PBEsol run on Cd6Cu (R-3) finished: a = 7.627 Å, c lattice constant = 8.117 Å, calculated density = 8.992 g/cm³, average nearest-neighbor distance = 2.855 Å